Calculated properties

Task: estimate the PBEsol result for the (0001) surface of Mg2PdAl (P63/mmc) (17.2 Å film).
Answer: surface energy per unit area 0.9 J m⁻²